DFT results

According to TASK, O vacancy with added S near the amorphous Al$_2$O$_3$/amorphous InGaZnO$_4$ interface (0.7 Å into the amorphous InGaZnO4 from interface 2) (remark: one site in one model; a metastable level in HSE06; the glass itself may hold the carrier; includes a wider rearrangement of the stack; an unsure charge correction; the same calculation in HSE06 missed its lab check) has a transition level above valence band of amorphous InGaZnO4 (+4/+3) of 2.29 eV.
According to HSE06 hybrid DFT, an O vacancy with added 2 H near the interface of amorphous SiO2 on amorphous InGaZnO4 (model 2) (0.4 Å into the amorphous SiO2 from interface 1) (remark: one site in one model; one charge is only metastable; includes a wider rearrangement of the stack; this method missed its lab check) has a transition level above valence band of amorphous InGaZnO4 (+2/0) of 2.89 eV.
According to HISS, Si on Hf's site near the interface of amorphous HfO2 on amorphous InGaZnO4 (2.5 Å into the amorphous HfO2 from interface 2, at a site bonded to 6 O) (remark: one site in one model; a metastable level in HSE06; includes a wider rearrangement of the stack; the same calculation in HSE06 missed its lab check) has a transition level above valence band of amorphous InGaZnO4 (+1/0) of 1.28 eV.